Calculated properties

We ran PBEsol on rescaled r2SCAN geometries on the Mn_Ir + C_i defect complex in cubic iridium (Fm$\bar{3}$m) (supercell size: 108 sites) (remark: not checked against measurements; the functionals find different magnetic states; only an order of magnitude, with no vibrational entropy) and found that its log₁₀ K$_{eq}$ for the pairing reaction X + Y ⇌ XY at 100 °C (dilute limit, concentrations normalized per host atom) is 5.9 and its log₁₀ K$_{eq}$ for the pairing reaction X + Y ⇌ XY at 400 °C (dilute limit, concentrations normalized per host atom) is 3.6.
When the Co_Cu + N_i defect complex in cubic copper (Fm$\bar{3}$m) (supercell size: 108 sites) is calculated with r²SCAN (remark: not checked against measurements; the functionals find different magnetic states; a lower filling of the d orbitals may be missing; only an order of magnitude, with no vibrational entropy), the log₁₀ K$_{eq}$ for the pairing reaction X + Y ⇌ XY at 100 °C (dilute limit, concentrations normalized per host atom) is 6.2 and the log₁₀ K$_{eq}$ for the pairing reaction X + Y ⇌ XY at 400 °C (dilute limit, concentrations normalized per host atom) is 3.8.
When the Mo-O pair (Mo on Ru's site and interstitial O) in Ru (P63/mmc) (96-site supercell) is calculated with PBEsol on rescaled r2SCAN geometries (remark: not checked against measurements; only an order of magnitude, with no vibrational entropy), the log₁₀ K$_{eq}$ for the pairing reaction X + Y ⇌ XY at 100 °C (dilute limit, concentrations normalized per host atom) is 7.0 and the log₁₀ K$_{eq}$ for the pairing reaction X + Y ⇌ XY at 400 °C (dilute limit, concentrations normalized per host atom) is 4.1.
We ran PBEsol on rescaled r2SCAN geometries on the Ti_Al + O_i defect complex in cubic ruthenium aluminide (Pm$\bar{3}$m) (CsCl-type structure, 108-site supercell) (remark: not checked against measurements; only an order of magnitude, with no vibrational entropy) and found that its log₁₀ K$_{eq}$ for the pairing reaction X + Y ⇌ XY at 100 °C (dilute limit, concentrations normalized per host atom) is 5.0 and its log₁₀ K$_{eq}$ for the pairing reaction X + Y ⇌ XY at 400 °C (dilute limit, concentrations normalized per host atom) is 3.0.
When the Cu-O pair (Cu on Rh's site and interstitial O) in Rh (Fm-3m) (108-site supercell) is calculated with PBEsol on rescaled r2SCAN geometries (remark: not checked against measurements; only an order of magnitude, with no vibrational entropy), the log₁₀ K$_{eq}$ for the pairing reaction X + Y ⇌ XY at 100 °C (dilute limit, concentrations normalized per host atom) is 5.7 and the log₁₀ K$_{eq}$ for the pairing reaction X + Y ⇌ XY at 400 °C (dilute limit, concentrations normalized per host atom) is 3.4.